Benchmark for rock-salt BaTe (Fm-3m)

### Electronic dielectric constant
| source | value | notes |
|---|---|---|
| r2SCAN+rVV10 and r2SCAN | 5.38 | calculated |
| r2SCAN+rVV10 shifted to the HSE06 gap | 5.39 | calculated |
| DFT-LDA | 6.571 | calculated |
| r2SCAN meta-GGA | 5.299 | calculated |
| r2SCAN and r2SCAN+rVV10 | 5.37 | calculated |
| DFT (PBEsol) | 6.311 | calculated |
| HSE06 hybrid DFT | 5.27 | calculated |
| DFT (PBE) | 5.913 | calculated |
| measured | 5.66 | rock-salt |
| measured | 5.3 | rock-salt |

### Density
| source | value | notes |
|---|---|---|
| DFT-LDA | 5.355 g/cm³ | calculated |
| HSE06 hybrid DFT | 5.03 g/cm³ | calculated |
| r2SCANh | 5 g/cm³ | calculated |
| PBE0 | 5.03 g/cm³ | calculated |
| DFT (PBE) | 4.972 g/cm³ | calculated |
| HSEsol | 5.21 g/cm³ | calculated |
| DFT (PBEsol) | 5.244 g/cm³ | calculated |
| r2SCAN+rVV10 | 5.1 g/cm³ | calculated |
| r2SCAN meta-GGA | 4.99 g/cm³ | calculated |
| measured | 5.13 g/cm³ | 298 K |

### Formation energy
| source | value | notes |
|---|---|---|
| DFT (PBEsol) | -1.792 eV/atom | calculated |
| optB86b-vdW | -1.854 eV/atom | calculated |
| rVV10 | -1.823 eV/atom | calculated |
| revTPSS | -1.907 eV/atom | calculated |
| revPBE+D3 | -1.787 eV/atom | calculated |
| HSE06 hybrid DFT | -2.051 eV/atom | calculated |
| r2SCAN-L | -2.044 eV/atom | calculated |
| HSE06+D3 | -2.082 eV/atom | calculated |
| DFT (PBE) | -1.819 eV/atom | calculated |
| r2SCAN meta-GGA | -2.121 eV/atom | calculated |
| r2SCAN+rVV10, corrected for spin-orbit coupling | -2.107 eV/atom | calculated |
| PET-OMAD-S (machine-learned potential) | -1.755 eV/atom | calculated |
| PBE0 | -2.087 eV/atom | calculated |
| DFT-LDA | -1.814 eV/atom | calculated |
| measured | -64.4 kcal/mol, or -1.4 eV/atom | formation enthalpy, 298 K |